With r²SCAN+rVV10, we obtain for CdPb2S5Sn2 [#166] ((0001) biaxial strain, ε = +1.5%) a calculated electronic band gap of 0.38 eV. With SCAN, we obtain for CdO3Sr2 [#71] a calculated electronic band gap of 2.32 eV. Calculations on Pd3Ni3Ge2Si [P-62m] with HSE06 hybrid DFT yield a calculated electronic band gap of 0.00 eV. Calculations on Hg2InY3 [#123] with HSE12s yield a calculated electronic band gap of 0.00 eV. With r²SCAN+SOC, we obtain for Al2LaPt2Zn [#164] a calculated electronic band gap of 0.00 eV. With HSE06 hybrid DFT, we obtain for CdTe3Zn2 [#9] (+1.5% biaxial (001) strain at constant perpendicular cell length) a calculated electronic band gap of 1.76 eV. With r2SCAN meta-GGA, we obtain for Cu3In2 [#164] a calculated electronic band gap of 0.00 eV. Calculations on SnSi7 [P-4m2] (-1% biaxial strain in the (001) plane) with HSE06 hybrid DFT yield a calculated electronic band gap of 0.82 eV.